First-principles data

niobium oxide diiodide (NbOI2) in C2, two-dimensional (2D) nanosheet, 2 layers | r²SCAN+D3(BJ) | energy of cleavage: 0.26 J/m2
sodium hexachloroniobate (NaNbCl6) in P21/c, two-dimensional (2D) nanosheet, 2 layers | PBE+D3(BJ) | energy of cleavage: 0.22 J/m2
2H beta-gallium selenide, two-dimensional (2D) nanosheet, 2 layers | MACE-MPA-0+D3(BJ) (machine-learned potential) | energy of cleavage: 0.34 J/m2
cadmium chloride (CdCl2) in R-3m, two-dimensional (2D) nanosheet, 1 layer | PBE+D3(BJ) | energy of cleavage: 0.19 J/m2
BiSbS3 in Cm, sheet, 1 layer | PBE+D3(BJ) | energy of cleavage: 0.34 J/m2
MoSSe in P63mc, sheet, 3 layers | PBE+D3(BJ) | energy of cleavage: 0.64 J/m2
WSSe in R3m, sheet, 4 layers | PBE+D3(BJ) | energy of cleavage: 0.69 J/m2
Bi1 Sb3 Se3 Te3 in Cm, two-dimensional (2D) nanosheet, 2 layers | PBE+D3(BJ) | energy of cleavage: 0.42 J/m2